{"compound": "TiSi2", "space_group": "Fddd", "system": "randomly placed interstitial C atoms, 2.9 per 100 lattice sites", "method": "r²SCAN on PBEsol geometries", "estimated relative weight of Ti states in the Fermi-level PDOS [%]": 82, "estimated relative weight of Si states in the Fermi-level PDOS [%]": 17, "estimated relative weight of C states in the Fermi-level PDOS [%]": 1}
{"compound": "low-density amorphous InGaZnO4 (5.53 g/cm³)", "system": "O atom (bonded to 1 Ga and 2 Zn; 3.59 Å from the defect) at an O vacancy holding one H (charge -1; as H on metal; the missing O was bonded to 2 In and 1 Zn; nearest metals In at 2.0 Å, In at 2.1 Å, Zn at 2.7 Å, Zn at 3.5 Å and In at 3.6 Å)", "method": "r2SCAN", "remark": "not checked against measurements; a learned potential made the glass; it may ionize in a larger cell; metals trap two of the electrons, and in HSE06 such forms are almost never as stable as charge +1; without the cell's charged background, about 0.2 eV higher per unit of positive charge; with the core hole its sign may differ", "O 1s binding energy shift in the initial-state approximation, relative to the O mean in the pristine film [eV]": -0.12, "initial-state chemical shift of the O 1s XPS binding energy from the same atom's defect-free value [eV]": -0.10}
{"compound": "wurtzite Ga0.75Sc0.25N with Gd on 2.08% of the cation sites", "system": "stress-free, one quasi-random Ga35Sc12GdN48 cell", "method": "r2SCAN", "remark": "the same calculation in r2SCAN+rVV10 missed its lab check", "ε_∞ perpendicular to c": 5.73, "optical dielectric constant along the c-axis": 5.86}
{"compound": "bare (110) face of tungsten", "system": "reaction [C2H5S]* + Mo(CO)6 → [C2H5S]Mo(CO)5* + CO at a full inhibitor layer of ethanethiol (bound by EtSH → C2H5S* + ½ H2; 6.1 per nm²), 1.48 nm² supercell", "method": "rev-vdW-DF2//r²SCAN+rVV10", "remark": "not checked against measurements; from a constrained structure, not a true saddle", "ΔE_TS (vs. separated reactants) [eV]": 4.43, "activation barrier relative to the adsorbed state [eV]": 4.69}
{"compound": "amorphous In-Ga oxide (In:Ga = 1:1)", "system": "O atom (bonded to 3 In and 1 Ga at 2.09 to 2.32 Å), defect-free, quenched sample 2", "method": "LAK on r²SCAN geometries", "remark": "such values missed their lab check; a learned potential made the glass", "¹⁷O quadrupole coupling C_Q (eQV_zz/h) [MHz]": -1.79}
{"compound": "1T-ZrS2 monolayer, free-standing, with one top-side S point vacancy and one Ni atom", "system": "at the saddle point for penetration through the sheet", "method": "r²SCAN+rVV10", "out-of-plane position relative to the sheet centre plane [Å]": 0.37, "Ni Bader charge [e]": -0.41, "Ni magnetic moment (Hirshfeld) [Bohr magnetons]": 0.00, "net spin magnetization [Bohr magnetons]": 0, "nearest-neighbor Ni–S distance [Å]": 2.37, "nearest-neighbor Ni–Zr distance [Å]": 2.41}
{"compound": "gas-phase dissociative ionization e⁻ + ZrCl3(OMe) → ZrCl3⁺ + OCH3 + 2 e⁻", "method": "B2GP-PLYP-D3(BJ)//ωB97X-D3(BJ)", "remark": "not checked against measurements", "0 K thermochemical limit for the reaction [eV]": 12.94}
{"compound": "gaseous CoOI", "system": "name: iodooxocobalt", "method": "r²SCAN-D4//ωB97X-D3(BJ)", "remark": "not checked against measurements", "adiabatic ionisation energy to the rearranged cation [eV]": 9.82, "adiabatic electron affinity EA_ad [eV]": 2.66}
{"compound": "bare Mo(110)", "system": "(diisopropylamino)silane adsorbed on a full inhibitor layer of (dimethylamino)trimethylsilane (bound by SiMe3(NMe2) → SiC5H14N* + ½ H2; 2.0 per nm²), 1.54 nm² cell", "method": "r²SCAN+rVV10", "remark": "its electronic state is in doubt", "nearest molecule-to-inhibitor H-H distance [Å]": 2.15, "height of the precursor Si atom above the topmost heavy atom of the undisturbed layer [Å]": 3.3, "Bader net charge of the adsorbate [e]": -0.01}
{"compound": "NH2- and NH-covered beta-phase Si3N4(0001) (6.0 and 6.0 per nm², respectively)", "system": "surface Si atom (bonded to 3 N, and to F of the adsorbate; 1.5 Å below the adsorbate-free surface's top heavy atom) beside reacted MoF6 (split into F5H2MoN (with NH2 from the slab, with no bond to the surface) and F (on Si)), areal coverage of 0.67 per square nanometer", "method": "r²SCAN+rVV10", "remark": "other products may be lower", "minimum Si–N bond length [Å]": 1.69, "longest Si–N bond length [Å]": 1.71, "d(Si–F_ads) [Å]": 1.60}
{"compound": "CH3CHCH2 on Si-terminated RhSi(011) (MnP prototype, axes b < a < c)", "method": "rev-vdW-DF2", "change in zero-point vibrational energy (ZPVE) upon adsorption [eV]": 0.05, "sum of net atomic Bader charges over the adsorbate [e]": -1.15, "Δφ on adsorption at 1.58 nm² per adsorbate [eV]": -0.15, "maximum harmonic vibrational wavenumber of the adsorbate [cm^-1]": 2985}
{"compound": "vitreous Zr2Al2O7", "system": "reaction Al-O + NH3 → Al-NH2 + H-O of one molecule with one Al-O bond, reaction at the bond whose TS lies lowest of those examined", "method": "r²SCAN+rVV10", "remark": "barely checked against measurements; a learned potential made the glass; probably about 0.2 eV too low, to judge by coupled cluster on molecules; the search is unsure in glasses with a metal; the attacked bond doesn't fully break", "transition-state energy above the molecule's lowest state beside the bond [eV]": 1.31}